First-principles data

At the DFT (PBEsol) level, the (110) surface of TiTaRu2 in P4/mmm (8.7 Å film) (remark: doubtful) shows a density of electronic states g(E) within roughly 0.2 eV on either side of the Fermi level of 0.723 states/eV per atom.
According to DFT (PBEsol), TaNb3O8 (010) in Cmmm (10.4 Å film) has a density of electronic states g(E) within roughly 0.2 eV on either side of the Fermi level of 0.449 states/eV per atom.
At the r2SCAN meta-GGA level, SrLaBi (100) in I4/mmm (9.8 Å film) shows a density of electronic states g(E) within roughly 0.2 eV on either side of the Fermi level of 0.934 states/eV per atom.
At the DFT-LDA level, the (101) facet of diiron boride (Fe2B) in I4/mcm (8.0 Å film) shows a density of electronic states g(E) within roughly 0.2 eV on either side of the Fermi level of 0.785 states/eV per atom, a spin polarisation of the electronic states near the Fermi level of -30.45 % and a maximum atom-resolved spin moment of 2.636 Bohr magnetons.